Simulation summary

silver cyanide (space group R3m, #160), +1% biaxial strain in (11-20), no Poisson relaxation; rev-vdW-DF2; effective mass of electrons: 0.66 m₀
Na3ClI2 (space group Imm2); DFT-r2SCAN; effective mass of electrons: 0.39 m₀
K₃AuS₂ (space group R32, #155); SG4; effective mass of electrons: 0.55 m₀
Ca₂NbN₃ (space group C2/c, #15), (010) plane strained biaxially by -2%; DFT-r2SCAN; effective mass of electrons: 0.95 m₀
Ag2MoTe4 (space group I-42m); rVV10+U (remark: doubtful: the gap is so narrow that the bands may be inverted); effective mass of electrons: 0.53 m₀
CdCoAl₄O₈ (space group F-43m, #216); r2SCAN+rVV10; effective mass of electrons: 2.70 m₀
calcium indate (space group I4/mmm, #139); SCAN; effective mass of electrons: 0.23 m₀
Fr₃Cs₂AgSbP (space group R3m, #160); DFT-PBEsol; effective mass of electrons: 0.16 m₀
Al2SeS (space group Cm); r2SCAN+D3(BJ); effective mass of electrons: 0.48 m₀
Li₅PTe (space group P4/mmm, #123), cell parameters taken from Li₅PSe; OFR2; effective mass of electrons: 0.45 m₀
AsSeF (space group P6₃mc, #186); WC; effective mass of electrons: 0.17 m₀
C28H24N2O4S4 (space group P-1), at 1.5 GPa; HSEsol; effective mass of electrons: 1.65 m₀
C16H16N2Te4 (space group P-1); r2SCAN+D3(BJ); effective mass of electrons: 1.09 m₀
Pb₃CdTe₄ (space group R-3m, #166), (0001) plane strained biaxially by +2.4%; DFT-r2SCAN; effective mass of electrons: 0.15 m₀
PbCd₃SeTe₃ (space group Pmm2, #25), +1% biaxial strain in (001), no Poisson relaxation; DFT-r2SCAN; effective mass of electrons: 0.27 m₀
YAB (YAl3B4O12) (space group R32), at 12 GPa; HLE17 (remark: doubtful); effective mass of electrons: 3.47 m₀
C6H6N2O2Te (space group P-1), -1% biaxial strain in the (001) plane; rVV10; effective mass of electrons: 2.20 m₀
Ag3InP2O8 (space group C2/m); AK13; effective mass of electrons: 0.50 m₀
CdI₃ (space group C2, #5); DFT-PBEsol (remark: doubtful); effective mass of electrons: 0.68 m₀
InAl₄As₄Sb (space group I-4m2, #119), (001) plane strained biaxially by +0.8%; LAK; effective mass of electrons: 0.18 m₀
MgAgAs-type TiPtGe, (110) plane strained biaxially by +1.2%; TASK (remark: doubtful); effective mass of electrons: 0.56 m₀
CsSrCaO₆Br (space group R3, #146), cell parameters taken from CsSrCaO₆I; DFT-PBEsol; effective mass of electrons: 0.81 m₀
RbH₂I (space group Pmmn, #59); SCAN+rVV10 (remark: doubtful: it relaxed to a cell whose proportions differ from the given one's by over 8%); effective mass of electrons: 1.02 m₀
CdBAsO₅ (space group P3₁21, #152); vdW-DF-C09; effective mass of electrons: 0.32 m₀